ZrSnS2Te2 in #164, neutral Zr vacancy, 24-atom cell | r²SCAN+D3(BJ) | average DOS within approximately ±0.4 eV of the Fermi level 0.229 states/eV per atom
HfZr2Ag in #123 | r²SCAN+rVV10 | average DOS within approximately ±0.4 eV of the Fermi level 0.823 states/eV per atom
Nb3W6TaMo2 in #71 | DFT (r2SCAN) | average DOS within approximately ±0.4 eV of the Fermi level 0.465 states/eV per atom | G_H 113.6 GPa | Hill Young's modulus E_H 298.3 GPa | ΔE_mix vs. Immm NbW2Mo and Immm NbW2Ta -6.305 meV/atom | Voigt-Reuss-Hill Poisson ratio ν_VRH 0.313 | longitudinal acoustic velocity (polycrystalline average) 5.311 km/s
LaPrAg2O5 in #8 | DFT (PBEsol) | average DOS within approximately ±0.4 eV of the Fermi level 0.671 states/eV per atom | spin polarization ratio near the Fermi energy 82.71 % | maximum atom-resolved spin moment 1.371 μ_B
Ti2WMoTe8 in #187, neutral Mo vacancy, 48-atom cell | DFT (r2SCAN) | average DOS within approximately ±0.4 eV of the Fermi level 0.462 states/eV per atom
SnSi3 in #6, substitutional Pb on the Sn site (site 3 of 3), 1 in 6 | hybrid DFT (HSE06) | average DOS within approximately ±0.4 eV of the Fermi level 0.091 states/eV per atom
Cu3Sn in P63/mmc, Sc substituting for Sn, 1 in 6 | AM05 | average DOS within approximately ±0.4 eV of the Fermi level 0.309 states/eV per atom
In3Au3PdSn2 in #156, substitutional As on the Sn site (10-fold site), 1 in 8 | r²SCAN+SOC | average DOS within approximately ±0.4 eV of the Fermi level 0.352 states/eV per atom
fcc Fe, substitutional Al dopant, 1 in 27 | DFT-LDA | average DOS within approximately ±0.4 eV of the Fermi level 1.763 states/eV per atom | spin polarization ratio near the Fermi energy -9.17 % | total spin moment m_s of the cell 58.64 μ_B | maximum atom-resolved spin moment 2.303 μ_B
MgRh6SiAs3 in P-6m2, Cd substituting for Mg, 16.7% Cd | hybrid DFT (HSE06) | average DOS within approximately ±0.4 eV of the Fermi level 0.318 states/eV per atom
Hf5Te4 in I4/m, Ir substituting for Hf (13-fold site), 1 in 15 | DFT (PBEsol) | average DOS within approximately ±0.4 eV of the Fermi level 0.595 states/eV per atom
Lu5Sn3O in Fmmm, neutral Lu vacancy (site 1 of 3), 36-atom cell | hybrid DFT (HSE06) | average DOS within approximately ±0.4 eV of the Fermi level 0.345 states/eV per atom
HfZr5N6 in #187, substitutional Sc on the Zr site (site 1 of 3), 1 in 20 | DFT (PBEsol) | average DOS within approximately ±0.4 eV of the Fermi level 0.254 states/eV per atom
TaNiSi in P-62m, neutral Ta vacancy, 27-atom cell | DFT (r2SCAN) | average DOS within approximately ±0.4 eV of the Fermi level 0.542 states/eV per atom
MgTi2C in #194, neutral Mg vacancy, 32-atom cell | HISS | average DOS within approximately ±0.4 eV of the Fermi level 0.453 states/eV per atom
LaCuIn in P31m | hybrid DFT (HSE06) | average DOS within approximately ±0.4 eV of the Fermi level 0.518 states/eV per atom
Y2Pt3CuGa4 in #115, neutral interstitial Y, 30-atom cell | hybrid DFT (HSE06) | average DOS within approximately ±0.4 eV of the Fermi level 0.379 states/eV per atom
Ti2ZnN MAX phase, substitutional Si on the Zn site, 1 in 8 | DFT (r2SCAN) | average DOS within approximately ±0.4 eV of the Fermi level 0.449 states/eV per atom
La9In3N2 in P-3m1, O substituting for N, 1 in 4 | hybrid DFT (HSE06) | average DOS within approximately ±0.4 eV of the Fermi level 0.599 states/eV per atom
Ta2PdS6 in C2/m, Fe substituting for Pd, 1 in 5 | DFT-LDA | average DOS within approximately ±0.4 eV of the Fermi level 0.226 states/eV per atom | spin polarization ratio near the Fermi energy -37.18 % | total spin moment m_s of the cell 2.201 μ_B | maximum atom-resolved spin moment 2.129 μ_B
Mo3SnS6Se2 in #156, substitutional P on the S site (site 2 of 6), 1 in 18 | rVV10 | average DOS within approximately ±0.4 eV of the Fermi level 0.146 states/eV per atom
La2Ir2Cu in C2/m, Ba substituting for La, 1 in 12 | vdW-DF2 | average DOS within approximately ±0.4 eV of the Fermi level 0.579 states/eV per atom
Mn2Pd4SnSb in #166 | DFT (r2SCAN) | average DOS within approximately ±0.4 eV of the Fermi level 0.388 states/eV per atom | spin polarization ratio near the Fermi energy -6.91 % | maximum atom-resolved spin moment 4.313 μ_B
FeAl in Pm-3m, Ru substituting for Al, 1 in 16 | WC | average DOS within approximately ±0.4 eV of the Fermi level 1.154 states/eV per atom | spin polarization ratio near the Fermi energy -42.49 % | maximum atom-resolved spin moment 0.713 μ_B
Pt2Al in #225, substitutional Cu on the Pt site, 1 in 16 | DFT (PBEsol) | average DOS within approximately ±0.4 eV of the Fermi level 0.261 states/eV per atom
MgFeO2 in P4/mmm | DFT (PBEsol) | average DOS within approximately ±0.4 eV of the Fermi level 0.584 states/eV per atom | spin polarization ratio near the Fermi energy -79.11 % | maximum atom-resolved spin moment 3.572 μ_B | ΔE_mix vs. Fm-3m FeO and Fm-3m MgO 40.21 meV/atom
InGa2B2Sb5 in Cm, neutral Ga vacancy (site 2 of 2), 30-atom cell | DFT (PBEsol) | average DOS within approximately ±0.4 eV of the Fermi level 0.238 states/eV per atom
Ca5AuSi2 in #69 | HISS | average DOS within approximately ±0.4 eV of the Fermi level 0.412 states/eV per atom
La2Pd2In in #127, neutral Pd-on-In antisite, 30-atom cell | hybrid DFT (HSE06) | average DOS within approximately ±0.4 eV of the Fermi level 0.504 states/eV per atom
HfGaAl2 in #139 | hybrid DFT (HSE06) | average DOS within approximately ±0.4 eV of the Fermi level 0.243 states/eV per atom
NiPd5C2 in C2 | DFT (r2SCAN) | average DOS within approximately ±0.4 eV of the Fermi level 0.413 states/eV per atom | ΔE_mix vs. R-3c Ni3C and R-3c Pd3C 27.53 meV/atom
LaPd6Bi in P4/mmm, neutral Pd interstitial, 32-atom cell | hybrid DFT (HSE06) | average DOS within approximately ±0.4 eV of the Fermi level 0.300 states/eV per atom